Calculated properties

PBEsol predicts that the point defect Pb_Ga (site 3 of 7) in rhombohedral Ga7P2As4Sb (space group R3m, No. 160) (substitution level 1/21) (remark: doubtful: it relaxed to a cell whose proportions differ from the given one's by over 8%) has a substitution energy of 1.83 eV. r2SCAN predicts that Cs2MgPbAs2 (space group P-4m2) has a cell parameter a of 5.064 Å, a unit cell dimension c of 8.229 Å, a mass density of 5.093 g/cm3, a ⟨d_NN⟩ of 3.226 Å and a mean nearest-neighbour (NN) distance of arsenic for a coordination number of 4 of 2.907 Å. r2SCAN+rVV10 predicts that a two-dimensional structure of trigonal Mn2NiO8 (space group P-3, No. 147) (layer number N = 1) has a ⟨d_NN⟩ of 1.627 Å, a distance between the outermost atomic planes of 6.525 Å and a cell parameter a of 4.867 Å. PBEsol gives the point defect Bi_Ni in hexagonal La3NiAlS7 (space group P6_3, No. 173) (substitution level 1/4) (remark: not the ground state) a total spin magnetic moment of the cell of 5 Bohr magnetons and a largest local spin magnetic moment μ_spin of 1.166 Bohr magnetons. WC+SOC gives orthorhombic Mg4TeS3 (space group Amm2, No. 38) a directionally averaged hole effective mass (harmonic mean) of 0.533 m_0. rVV10 gives the point defect Bi_Se (site 4 of 4) in trigonal Pt3TeSSe4 (space group P3m1, No. 156) (substitution level 1/16) a density of states N(E) averaged over approximately E_F ± 0.4 eV of 0.331 states/eV per atom. r2SCAN+SOC predicts that the (311) surface of IrSn2 (space group Fm-3m) (3.8 Å film) has a workfunction of 4.32 eV. HSE06 predicts that trigonal CaMgRu2O6 (space group P312, No. 149) (remark: not the ground state; doubtful) has a calculated electronic band gap of 0.85 eV. r2SCAN gives a (10-10)-oriented rhombohedral IrCo2Pt surface (space group R-3m, No. 166) (7.6 Å slab) a total magnetic moment per atom of 1.26 μ_B/atom. r2SCAN gives a (110) slab of CsSnS3 (about 7 Å thick, with selenium in place of the outermost sulfur) a calculated direct gap E_g,dir of 2.296 eV. MACE-MPA-0 (machine-learned potential) predicts that the (001) surface of BaNiGe (space group Cmce) (7.7 Å film) has a specific surface energy of 0.86 J/m2. PBEsol gives the neutral point defect v_Fe in orthorhombic CaFeOSe (space group Pnma, No. 62) (32 atoms/cell) (remark: doubtful: the moment doesn't fit the electron count, so bands are partly filled on this k-mesh) a total spin magnetic moment of the cell of 3.552 Bohr magnetons and a largest local spin magnetic moment μ_spin of 3.224 Bohr magnetons. PET-OMat-S (machine-learned potential) predicts that the (11-20) surface of TaTiSi2 (space group R-3m) (3.6 Å film) has a specific surface energy of 1.74 J/m2. PBEsol predicts that a (100)-oriented tetragonal Cu3In surface (space group I4/mmm, No. 139) (3.8 Å slab) has a density of states N(E) averaged over approximately E_F ± 0.2 eV of 0.462 states/eV per atom. SG4 gives Ge substituting for C (next to 1 Si and 3 Ti) in Ti2SiMoC4 (space group P3m1) (1 in 16) a density of states N(E) averaged over approximately E_F ± 0.4 eV of 0.419 states/eV per atom. r2SCAN predicts that the point defect Bi_Sb in tetragonal Y2Sb (space group I4/mmm, No. 139) (substitution level 1/10) has a cell parameter a of 4.454 Å, a unit cell dimension c of 17.05 Å, an average of the 9 shortest interatomic distances from the doping site of 3.264 Å and an atomic volume change ΔΩ/Ω_0 of 0.512 %. r2SCAN predicts that Mg substituting for Bi in Bi2Fe4O9 (space group Pbam) (1 in 4) (remark: not the ground state) has a cell parameter a of 8.084 Å, a cell length b of 8.242 Å, a unit cell dimension c of 6.070 Å, an average of the 4 shortest interatomic distances from the doping site of 2.007 Å and an atomic volume change ΔΩ/Ω_0 of -1.731 %. r2SCAN predicts that the point defect As_Sn in trigonal CaPtSn (space group P31m, No. 157) (substitution level 1/9) has a density of states N(E) averaged over approximately E_F ± 0.4 eV of 0.429 states/eV per atom. HSE06 predicts that a (010) slab of Sr3Al2Ge2 (~7 Å thick) has a calculated electronic band gap of 0.00 eV. PBEsol gives cubic Sr2NiSbO6 (space group Fm-3m, No. 225) a ΔH_f of -2.00 eV atom⁻¹. HSE06 gives the point defect Hf_Zr in cubic ScZrCoZn (space group F-43m, No. 216) (25% Hf doping) a density of states N(E) averaged over approximately E_F ± 0.4 eV of 0.430 states/eV per atom. PBEsol gives La substituting for Y in YMn2PN (space group Cmcm) (1 in 6) (remark: doubtful) a substitution energy of 0.72 eV. PBEsol gives Mn6Co5Pt (space group Immm) a density of states N(E) averaged over approximately E_F ± 0.4 eV of 0.783 states/eV per atom, a spin polarization ratio near the Fermi energy of 71.73 % and a largest local spin magnetic moment μ_spin of 2.973 Bohr magnetons. HISS predicts that a (10-10)-oriented hexagonal Y6AlTe2 surface (space group P-62m, No. 189) (21.3 Å slab) has a calculated electronic band gap of 0.00 eV. optB86b-vdW predicts that a (001)-oriented monoclinic MgRuO4 surface (space group P2/c, No. 13) (10.1 Å slab) (remark: doubtful: it includes the strain energy of another functional's geometry) has a specific surface energy of 1.36 J/m2. MACE-MPA-0 (machine-learned potential) predicts that Ti2CoNi3Al10 (space group Amm2) has a bulk modulus of 132 GPa. PBEsol gives Ir substituting for Ge in Ge2N2O (space group Cm) (1 in 12) (remark: doubtful: it relaxed to a cell whose proportions differ from the given one's by over 8%) a total spin magnetic moment of the cell of 1 Bohr magnetons and a largest local spin magnetic moment μ_spin of 0.384 Bohr magnetons. EAM (force field) gives monoclinic Co2PdPtNi8 (space group C2/m, No. 12) a bulk modulus of 188 GPa. CAM-B3LYP gives the point defect Se_Te (site 4 of 5) in rhombohedral CdHg3ZnTe5 (space group R3m, No. 160) (substitution level 1/20) a calculated widest band gap in the vicinity of the Fermi level of 2.497 eV and a calculated energy separation between the highest filled and lowest empty states of 2.497 eV. rVV10 predicts that monoclinic ZrSn2PtSe8 (space group C2, No. 5) has a cell volume per atom of 25.7 Å^3/atom. r2SCAN+SOC gives the (110) surface of ScAuZnIn (space group F-43m) (11.7 Å film) a density of states N(E) averaged over approximately E_F ± 0.2 eV of 0.394 states/eV per atom. PBEsol gives a (10-10)-oriented trigonal Sr2MgNiIn6 surface (space group P-3m1, No. 164) (6.0 Å slab) a specific surface energy of 0.71 J/m2.